At the PBEsol level, the (100) surface of Ca2SnS4 (Pbam) (7.0 Å film) shows a computed band gap of 0.94 eV. As measured, bulk Ca2SnS4 (orthorhombic) has a band gap of 2.32 eV.